| Compound | Space group | Case | Method | Remark | Result |
|---|---|---|---|---|---|
| Cu2O(100) with 5.6 bridging OH/nm² (model of native copper oxide) | - | reaction O-H* + Ru(acac)2(CO)2 → O-Ru(acac)(CO)2* + Hacac (Ru(acac)2(CO)2 = bis(acetylacetonato)dicarbonylruthenium), 1.43 nm² periodic slab model | rev-vdW-DF2//r2SCAN+rVV10 | r2SCAN+rVV10 missed its lab check on barriers; a higher saddle may lie on the way; an unconfirmed saddle | activation barrier (from the adsorbed state) 1.23 eV; transition-state energy (relative to the separated reactants) 0.37 eV |
| gaseous B(CO) | - | name: carbonylboron | ωB97M-V//ωB97X-D3(BJ) | - | change in the cation's energy on relaxing from the neutral's geometry -1.35 eV; change in the anion's energy on relaxing from the neutral's geometry -0.09 eV |
| Si(100)-(2×1) slab fully Cl-capped at the dimers, one Cl per dimer atom | - | etch step Cl2(g) → Cl (held as an anion, near the surface but with no covalent bond to it) + Cl (on the site's own Si and its neighbour Si), with the surface's Si-Si (the named bond) parted (the first reaction of Cl2 near the Si-Si dimer bond of (*Ge)2(*SiCl)SiCl; Ge in place of two of the site's Si neighbours), in-plane supercell area: 1.18 nm2 | rev-vdW-DF2//r2SCAN+rVV10 | not checked against measurements | adsorption energy before reaction (negative if bound) -0.16 eV; reaction energy (from the separated reactants to the product) -0.17 eV |
| monoclinic HfO2 | P21/c | Au on Hf's site | HSE | - | distance from the Au atom to its nearest neighbour, O (charge -3) 1.97 Å; displacement of the Au atom from the lattice site (charge -3) 1.22 Å |
| H at an interstitial site in low-density amorphous InGaZnO4, ρ = 5.53 g cm⁻³ | - | sample #2, 168 atoms | r2SCAN + transition-state theory | a learned potential made the glass; not checked against measurements | ratio of the proton's diffusivity to the deuteron's (at 100 °C) 5.9; ratio of the proton's diffusivity to the deuteron's (at 200 °C) 3.1; ratio of the proton's diffusivity to the deuteron's (at 300 °C) 2.2; ratio of the proton's diffusivity to the deuteron's (at 400 °C) 1.9 |
| SiOCH model surface of methylated a-SiO2 (2.8 Si-CH3/nm², 1.4 OH/nm²) | - | reaction Ru(tmm)(CO)3 → Ru(tmm)(CO)2* + CO (Ru(tmm)(CO)3 = tricarbonyl(trimethylenemethane)ruthenium) at a full inhibitor layer of benzoic acid (bound by PhCOOH + OH* → C7H5O2* + H2O; 0.7 per nm²), 1.45 nm² periodic slab model | HSE06-D3(BJ)//r2SCAN+rVV10 | not checked against measurements; one patch of a glass that a learned potential made; the slab may have a lower form | transition-state energy (relative to the separated reactants) 1.07 eV; activation barrier (from the adsorbed state) 1.75 eV; shift of the transition-state energy by the inhibitor (inhibited less uninhibited surface, each at its best site) -0.09 eV; reaction energy (from the separated reactants to the adsorbed products) 0.63 eV; reaction energy (from the separated reactants to the separated products) 1.01 eV |
| pseudomorphic Pt/Mg(0001) | - | 1 atomic layer | r2SCAN+rVV10 | - | work function 4.91 eV; shortest distance from the first layer to substrate Mg 2.57 Å; magnitude of the top layer's Hirshfeld spin moment per atom 0.00 μB; top layer's d-band centre relative to the Fermi level -2.09 eV |
| CaF2-type cobalt disilicide | - | diffusion of interstitial H, path: the lowest for long-range travel | GGA-PBEsol | not checked against measurements | lowest principal value of the saddle's elastic dipole less the ground state's orientation average (positive if it expands the crystal) -5.1 eV; middle principal value of the saddle's elastic dipole less the ground state's orientation average (positive if it expands the crystal) 1.7 eV; highest principal value of the saddle's elastic dipole less the ground state's orientation average (positive if it expands the crystal) 7.9 eV |